Calculated properties

compound & space group & system & method & remark & result \\
\hline
Ca2ZnNAs & P4/mmm & Sb substituting for As, 1 in 6 & BEEF-vdW & - & density of states within about 0.4 eV of the Fermi level 0.116 states/eV per atom \\
Pt5Se9Te & P1 & Bi substituting for Pt (site 5 of 5), 1 in 10 & r2SCAN+rVV10 & - & density of states within about 0.4 eV of the Fermi level 0.208 states/eV per atom \\
FeNbSe₂ & #14 & - & vdW-DF-cx & - & density of states within about 0.4 eV of the Fermi level 0.553 states/eV per atom; spin polarisation near the Fermi level -17.64 %; largest spin moment on one atom 2.051 μB \\
ordered WTe₁.₇₅S₀.₂₅ & #6 & - & HSE06+D3(BJ) & - & density of states within about 0.4 eV of the Fermi level 0.163 states/eV per atom; energy of mixing from WTe2 and WS2 in the Pmn21 structure 37.32 meV/atom \\
Al₅Co₃Ru₂ & #123 & neutral vacancy on the Co sublattice (V_Co) (14-fold site), periodic cell with 40 atoms & PBEsol & - & density of states within about 0.4 eV of the Fermi level 0.574 states/eV per atom \\
Pt₁₂TaY₃ & #123 & neutral vacancy on the Pt sublattice (V_Pt) (site 2 of 5), periodic cell with 32 atoms & r2SCAN-L & - & density of states within about 0.4 eV of the Fermi level 0.482 states/eV per atom \\
Sn₄Rh₃ & #166 & - & HSE06 & - & density of states within about 0.4 eV of the Fermi level 0.353 states/eV per atom \\
NiCoPdFeMn₂ & #107 & - & r2SCAN+rVV10 & - & density of states within about 0.4 eV of the Fermi level 0.549 states/eV per atom; spin polarisation near the Fermi level -48.11 %; largest spin moment on one atom 3.892 μB \\
Zr₃S₃Se₂Te & #156 & - & r2SCAN+rVV10 & doubtful & density of states within about 0.4 eV of the Fermi level 0.208 states/eV per atom \\
La2AuIn8 & P4/mmm & - & HISS & - & density of states within about 0.4 eV of the Fermi level 0.338 states/eV per atom \\
TaIrCoAl & P4mm & neutral Al-on-Ta antisite, 32-atom cell & TASK & - & density of states within about 0.4 eV of the Fermi level 0.559 states/eV per atom \\
VSb2Se4 & P-1 & W substituting for V (site 1 of 2), 1 in 4 & rVV10 & - & density of states within about 0.4 eV of the Fermi level 0.542 states/eV per atom; spin polarisation near the Fermi level 44.96 %; net spin moment of the cell 7.008 μB; largest spin moment on one atom 2.409 μB \\
NiCu3 & I4/mmm & neutral H interstitial, 32-atom cell & HSE03 & - & density of states within about 0.4 eV of the Fermi level 0.289 states/eV per atom \\
In₆Pd₆Sr & #12 & neutral vacancy on the In sublattice (V_In) (site 1 of 3), periodic cell with 26 atoms & PBEsol & - & density of states within about 0.4 eV of the Fermi level 0.429 states/eV per atom \\
AlB2-type tantalum diboride & #191 & Y substituting for Ta (Y_Ta), 12.5% Y substitution & LAK & - & density of states within about 0.4 eV of the Fermi level 0.300 states/eV per atom \\
Cu₂Sr₃O₅ & #71 & - & r²SCAN & - & density of states within about 0.4 eV of the Fermi level 0.190 states/eV per atom \\
HfPd4Al3 & R-3m & Ta substituting for Hf, 1 in 4 & BEEF-vdW & - & density of states within about 0.4 eV of the Fermi level 0.486 states/eV per atom \\
BaMg7Al5 & Cm & neutral Al vacancy (next to 3 Al and 7 Mg), 26-atom cell & MS0 & - & density of states within about 0.4 eV of the Fermi level 0.373 states/eV per atom \\
Ir4CoAl5 & P4/mmm & Cu substituting for Co, 1 in 4 & r2SCAN+rVV10 & - & density of states within about 0.4 eV of the Fermi level 0.189 states/eV per atom; spin polarisation near the Fermi level 13.37 %; net spin moment of the cell 3.228 μB; largest spin moment on one atom 1.127 μB \\
Fr₃As & #194 & neutral vacancy on the As sublattice (V_As), periodic cell with 24 atoms & HSE06 & - & density of states within about 0.4 eV of the Fermi level 0.344 states/eV per atom \\
GaHf₂N & #166 & Pb substituting for Hf (Pb_Hf), site fraction 1/14 & r²SCAN & - & density of states within about 0.4 eV of the Fermi level 0.341 states/eV per atom \\
Ru₂TaMg & #225 & - & AM05 & - & density of states within about 0.4 eV of the Fermi level 0.741 states/eV per atom \\
TiNb₂C₃ & #12 & - & r²SCAN & - & density of states within about 0.4 eV of the Fermi level 0.321 states/eV per atom \\
AgMg₂Ca₃ & #12 & neutral H interstitial defect (Hᵢ), periodic cell with 36 atoms & r2SCAN+rVV10 & - & density of states within about 0.4 eV of the Fermi level 0.693 states/eV per atom \\
Ga₆Zn₃Au₅Ag & #12 & far configuration & WC & - & density of states within about 0.4 eV of the Fermi level 0.356 states/eV per atom \\
A15 Mo3Pt & Pm-3n & Zn substituting for Pt, 1 in 8 & MS-PBEl & - & density of states within about 0.4 eV of the Fermi level 0.929 states/eV per atom \\
Mg6Pt5Au & P2/m & neutral Pt vacancy (next to 8 Mg and 4 Pt), 24-atom cell & r2SCAN+rVV10 & - & density of states within about 0.4 eV of the Fermi level 0.265 states/eV per atom \\
ScY₃Ge₈ & #21 & - & r2SCAN+SOC & - & density of states within about 0.4 eV of the Fermi level 0.358 states/eV per atom \\
CoFeTi₂Sb₂ & #160 & - & GAM & doubtful & density of states within about 0.4 eV of the Fermi level 0.836 states/eV per atom; spin polarisation near the Fermi level -58.05 %; largest spin moment on one atom 1.701 μB \\
LuAgSn & P-62m & Au substituting for Ag, 11.1% Au & PBEsol & - & density of states within about 0.4 eV of the Fermi level 0.195 states/eV per atom \\
Bi₂Pd₂Sr & #2 & Ge substituting for Bi (Ge_Bi) (5-fold site), site fraction 1/12 & r²SCAN & - & density of states within about 0.4 eV of the Fermi level 0.450 states/eV per atom \\
Bi₂AgPt & #164 & Sb substituting for Bi (Sb_Bi), site fraction 1/18 & HSE06 & - & density of states within about 0.4 eV of the Fermi level 0.307 states/eV per atom \\